First-principles data

Crystal, Space group, System, Functional, Remark, Result
"4H-SiC(0001), with one OH on each top Si atom", -, "ordered monolayer of the aminosilane C15H35NSi (O-H* + R-SiMe2(NMe2) → O-SiMe2R* + HNMe2, R = undecyl)", optB88-vdW on rev-vdW-DF2 geometries, "not checked against measurements; on the hexagonally stacked one of this polytype's two terraces; a small difference, which magnifies errors", energy change per molecule added on taking the packing density from 2.04 to 2.44 per nm² (negative if energy is released) -0.5 eV
shorted capacitor of polar (Pca21) Hf0.5Zr0.5O2 (001) on Ti-ended TiN(111) and under Pd(111), -, "8 cation planes thick, ordered alloy, rock-salt TiN and fcc Pd strained to fit the film, abrupt single-domain model, polarization counted from cubic fluorite, polarized away from the top interface, at the interface that the polarization points away from", r2SCAN+rVV10, not checked against measurements; the top electrode is strained by up to 5.4%; the film became distorted at an interface, density of atomic contacts across the interface between film-side O and electrode-side Pd 11.4 per nm²; min. contact length (film O to electrode Pd) 2.06 Å; ⟨d⟩ of O(film)–Pd(electrode) contacts 2.14 Å; density of atomic contacts across the interface between film-side Hf and electrode-side Pd 11.4 per nm²; min. contact length (film Hf to electrode Pd) 2.85 Å; ⟨d⟩ of Hf(film)–Pd(electrode) contacts 3.42 Å
periclase (magnesium monoxide), -, "scandium–sodium complex (Sc_Mg–Na_Mg), charge 0, atom: Na with 6 O at 2.19 to 2.24 Å, part of the defect", r2SCAN, -, ground-state Bader charge of Na 0.82 e
the gas-phase oxidative addition CoH(PF3)3 + Si2H6 → CoH(SiH3)2(PF3)3, -, -, transition-state theory with Eckart tunneling on r2SCAN-D4//ωB97X-D3(BJ), "the same calculation in ωB97M-V missed its lab check on rates; overstated, as the saddle lies below the reactants; may be far slower at low pressure", log₁₀ of the rate coefficient in cm³ molecule⁻¹ s⁻¹ at 100 °C in the high-pressure limit -11.0; log₁₀ of the rate coefficient in cm³ molecule⁻¹ s⁻¹ at 200 °C in the high-pressure limit -11.9; log₁₀ of the rate coefficient in cm³ molecule⁻¹ s⁻¹ at 300 °C in the high-pressure limit -12.4; log₁₀ of the rate coefficient in cm³ molecule⁻¹ s⁻¹ at 400 °C in the high-pressure limit -12.8
H-covered diamond(110), -, "reaction H* + H* → H2(g) (recombinative desorption) at two bonded surface atoms (C-H and C-H), 1.07 nm² cell", RPBE//r2SCAN+rVV10, not checked against measurements, "reaction energy to the separated products 3.02 eV; reaction energy to the adsorbed products, before desorption 3.04 eV; desorption energy E_des (gaseous product) -0.02 eV"
elemental tantalum, "Im-3m, no. 229", "Sn randomly substituted for Ta, defect-to-lattice-site ratio 6.0:100", LDA on PBEsol geometries, -, N(EF) 1.1 states/(eV atom)
reaction Ti(CH3CH(CH3)O)(NH3)* → Ti(CH3CH(CH3)OH)(NH2)* on N/Ti-terminated TiN(100), -, -, harmonic transition-state theory on optB88-vdW//rev-vdW-DF2, the same calculation in rev-vdW-DF2 missed its lab check on barriers, "log10(k_−1/s⁻¹), reverse step, T = 300 °C 10.1"
single H substituting for one O in amorphous In–Al oxide of composition In:Al = 2:1, -, "averaged over sites, EF = CBM, ½O2 and ½H2 references", HSE06 (relaxed in HSE06), a learned potential made the glass; not checked against measurements, formation energy at charge +1 3.17 eV
ordered Hf0.5Zr0.5O2, "Pc, no. 7", "substitutional cobalt on the hafnium site, polar orthorhombic phase, Hf and Zr in alternate (001) planes, charge -2, spin 3/2, about C1 symmetry, nucleus: O with 2 Zr at 1.98 to 2.08 Å and 1 Co at 2.13 Å, 2.13 Å from the atom with the most spin, mean of 2 alike", r2SCAN on HSE06 geometries, in a test radical the isotropic part was over 25% off the all-electron value, ¹⁷O isotropic hyperfine coupling constant -12.0 MHz; anisotropic ¹⁷O hyperfine coupling constant b (A∥ = a + 2b) -2.59 MHz
alpha-aluminum(III) oxide, "R-3c, no. 167", "magnesium–carbon complex (Mg_Al–C_Al), charge -1, spin 1/2, about C1 symmetry, nucleus: O with 1 C at 1.37 Å, 1 Mg at 2.01 Å and 2 Al at 2.08 to 2.12 Å, 1.37 Å from the atom with the most spin", HSE06, -, ¹⁷O isotropic hyperfine coupling constant -25.3 MHz; anisotropic ¹⁷O hyperfine coupling constant b (A∥ = a + 2b) -12.4 MHz; ¹⁷O nuclear quadrupole coupling e²Qq/h -9.48 MHz; quadrupolar asymmetry parameter ηQ 0.21; atomic spin population (Voronoi partitioning) 0.063 electrons; s-projected spin magnetization within the atom's PAW sphere 0.003 electrons
"bare WC(0001), ending in W", -, "ordered monolayer of the amine C18H39N (R-NH2 → RNH2*, R = octadecyl), areal density 5.47 nm⁻², 2-molecule supercell", rev-vdW-DF2, not checked against measurements, monolayer formation energy per molecule from the uncoated substrate and the vapor (negative values favorable) -2.50 eV; area-normalized reaction energy with respect to the uncoated substrate and the vapor (negative values favorable) -13.6 eV/nm²; WF of the uncoated surface 5.15 eV
Si-N bond breaking by aqueous N(CH3)4⁺/OH⁻ etchant in the Si nitride model cluster Si(NHSiH3)(OH)2-NHSiH3, -, "1 M pre-complexed etchant, +3 explicit H2O, associative route", PBE0-D3(BJ)/SMD//B3LYP-D4, this method missed its lab check; the change with temperature is unreliable; ωB97M-V's Si-N barriers are far below those from measured etch rates, lg(k/s⁻¹) per bond from Eyring theory at 80 °C and c(preassociated etchant) = 1 mol/L 3.7
wurtzite GaN, P63mc, "P on N's site next to S on N's site, charge +1, atom: S with 4 Ga at 2.23 to 2.27 Å, part of the defect", r2SCAN, -, ground-state Bader charge of S -1.01 e
vapor-phase conversion of HfH2I2 and BH3 into HfH3I and BH2I by exchange of ligands, -, -, PW6B95-D3(BJ)//ωB97X-D3(BJ), not checked against measurements, ΔH of reaction at 298 K 128.8 kJ mol⁻¹
baddeleyite-type hafnium(IV) oxide, -, "copper–zirconium complex (Cu_i–Zr_Hf), charge 0, spin 1/2, about C1 symmetry, nucleus: O with 3 Hf at 2.10 to 2.29 Å, 1 Cu at 2.19 Å and 1 Zr at 2.24 Å, 2.24 Å from the atom with the most spin", r2SCAN on HSE06 geometries, this charge is never the stable one, ¹⁷O nuclear quadrupole coupling e²Qq/h 1.30 MHz; atomic spin population (Voronoi partitioning) 0.073 electrons
amorphous In-Ga-O with In:Ga = 1:5, -, "O atom (bonded to 2 Ga at 1.82 to 1.85 Å), pristine, quenched model 5", HSE06 on r2SCAN geometries, such values missed their lab check; a learned potential made the glass, C_Q(¹⁷O) 5.77 MHz
amorphous In-Ga-Zn oxide (In:Ga:Zn = 5:1:3), -, "Ga atom (bonded to 4 O; 3.53 Å from the defect) at interstitial H (charge +1; as a hydroxyl; nearest metals Zn at 2.6 Å, In at 2.6 Å, In at 2.7 Å, In at 2.7 Å and In at 2.8 Å)", LAK on r2SCAN geometries, such values missed their lab check; a learned potential made the glass, ⁷¹Ga C_Q 7.3 MHz
the first transition state in the aqueous cleavage of the In-O bond of In(OH)F(H2O)-OIn(OH)2(H2O) (a cluster model of In2O3) by HCl, -, "3 further explicit waters, etchant at 1 mol/L, its parts already together, a path on which the metal first binds the new group; at this point: In-Cl forms", B3LYP-D4/C-PCM, -, absolute value of the imaginary frequency 66 cm⁻¹; entering group–reaction centre–leaving group angle 71 degrees
the reaction cyclo[C(CH2)CCHCHCH]* → cyclo[C(CH2)CCCHCH]* + H* on Al-terminated D023-ZrAl3(110), -, -, optB88-vdW//rev-vdW-DF2, the same calculation in rev-vdW-DF2 missed its lab check, forward activation barrier from the adsorbed reactant 1.29 eV
amorphous In-Ga-Zn oxide (In:Ga:Zn = 1:4:1), -, "O atom (bonded to 1 In and 2 Ga; 3.21 Å from the defect) at an O vacancy (charge +2; the missing O was bonded to 2 Ga and 1 Zn; nearest metals Zn at 2.0 Å, Ga at 2.4 Å, Ga at 3.0 Å, Zn at 3.5 Å and In at 3.6 Å)", r2SCAN, such values missed their lab check; a learned potential made the glass, C_Q(¹⁷O) 4.95 MHz; ηQ 0.56
α-cristobalite SiO2(101) at a hydroxyl coverage of 4.9 nm⁻² (one OH per silanol Si), -, "reaction B-O-H* + SiCl4 → B-O-SiCl3* + HCl (next cycle's ligand exchange; following O-H* + BCl3 → O-BCl2* + HCl and then O-BCl2* + H2O → O-BCl(OH)* + HCl and then O-BCl(OH)* + H2O → O-B(OH)2* + HCl; the grafted B is bonded to one O of the surface), calculated in a cell of 1.63 square nanometers", transition-state theory on rev-vdW-DF2//r2SCAN+rVV10, r2SCAN+rVV10 missed its lab check on barriers, log10(k/s⁻¹) from the adsorbed state at 300 °C 2.8; log10(k/s⁻¹) from the adsorbed state at 400 °C 4.1
anatase TiO2, I41/amd, "Ni on Ti's site, net spin 1 μB at charge +1 and 0 μB at charge 0", HISS, "the same atoms are lower as another defect; a lower electronic state was found; the host also self-traps holes; such barriers missed their lab check, and real ones can be far lower", "Eb,p (classical, CC diagram, q = 0 before capture) 0.00 eV; activation barrier for capture of a hole at charge 0, Marcus model 0.00 eV"
*MoO2Br → *MoOBr + *O on Mo5Si3(110) (Si-terminated), -, -, RPBE//rev-vdW-DF2, this method puts whole depositions too far uphill, "energy change of the surface reaction, each species adsorbed on its own -0.35 eV"
polar orthorhombic (Pca21) Hf0.5Zr0.5O2 with Sr on 3.12% of the cation sites and compensating vacancies on 1.56% of the O sites, -, "clamped to the polar phase's (001) plane at -3% biaxial strain, in its own lowest orientation, one quasi-random Zr16Hf15SrO63 cell", PBEsol, not checked against measurements, ΔE vs. polar Pca21 film -58.9 meV per formula unit
A-lanthanum sesquioxide, -, "strontium–hafnium complex (Sr_La–Hf_La), charge -2, on the O site with 4 La at 2.37 to 2.45 Å, atom: Sr with 7 O at 2.42 to 3.01 Å, part of the defect", r2SCAN ΔSCF, "such values missed their lab check, which had only other elements", "initial-state term of ΔEB(Sr 3d) (reference: Sr on the La site, defect charge -1) 0.14 eV"
"dissociation of aqueous [WO2(C2HO4)(C2H2O4)(OH)(H2O)] into [WO2(C2HO4)(C2O4)(H2O)]⁻, H⁺ and H2O", -, "ligand, in any protonation state: oxalate", PBE0-D3(BJ)/SMD//B3LYP-D4 with no outer waters and a literature proton hydration energy, the same calculation in ωB97M-V/SMD missed its lab check; the method's mean absolute error on like measurements is 4.1 log units, pKa value at 25 °C -8.3
rhombohedral barium metatitanate, -, substitutional manganese on the titanium site, r2SCAN with HSE06 band edges, a charge may not be stable; this method missed its lab check on levels, "zero-phonon line (ZPL) for hole capture at q = -1 2.28 eV; lattice relaxation energy for hole capture by the -1 charge state 1.00 eV; average phonon energy for hole capture in charge state -1 65 meV; Huang–Rhys factor S (lower bound, hole capture, q = -1) 15.3; classical barrier ΔEb for non-radiative hole capture in the -1 charge state 0.41 eV; emission bandwidth at 300 K for hole capture by a center of charge -1 0.65 eV"
"Si/RuO2(110) (single adatom, bare surface)", -, -, rev-vdW-DF2, -, "shortest distance to an O atom at the transition state of the lowest-barrier hop 1.63 Å; transition-state height above the clean surface's topmost atom, for the lowest-barrier hop 0.68 Å; QTAIM (Bader) charge at the saddle point of the lowest-barrier hop 1.42 e; absolute Hirshfeld spin moment of the adatom at the saddle point of the easiest hop 0.00 Bohr magnetons"
diffusion of the pair of substitutional Cl and a vacancy on Si sites along the Σ3 (112)[1-10] symmetric tilt grain boundary in fluorite CoSi2, -, -, r2SCAN, not checked against measurements, "[1-10] migration barrier 1.82 eV; [11-1] migration barrier 2.90 eV; excess migration barrier over bulk for the easiest direction -0.12 eV; migration barrier in the easiest direction minus the bulk's, plus the segregation energy -1.72 eV"
beta-gallium sesquioxide, "C2/m, no. 12", "lithium–iron complex (Li_Ga–Fe_Ga), charge -2, spin 5/2, on the Ga site with 6 O at a mean 2.00 Å and the Ga site with 6 O at a mean 2.00 Å, about C1 symmetry, nucleus: Li with 6 O at 1.98 to 2.28 Å, part of the defect, 2.96 Å from the atom with the most spin", HSE06, -, contact hyperfine coupling to the lithium-7 nucleus 0.32 MHz; axial component b of the ⁷Li hyperfine tensor (A∥ = A_iso + 2b) 1.09 MHz; e²qQ/h for ⁷Li 0.07 MHz; atomic spin population (Voronoi partitioning) 0.001 electrons
adsorbed H2 on clean In0.5Ga0.5As(110), -, molecularly adsorbed at 0.69 per nm², r2SCAN+rVV10, this method missed its lab check; the alloy is an ordered stand-in, "energy of adsorption, negative when adsorption is favorable -0.09 eV"
Ni at the Σ3 symmetric tilt boundary with (111) boundary plane and [1-10] tilt axis in fcc Al, -, area per solute atom of 0.83 nm², r2SCAN, not checked against measurements; may depend on the cell's size, "surface segregation energy from a substitutional site in bulk Al, solute at its most stable site on either fracture surface (negative if bound) 0.06 eV"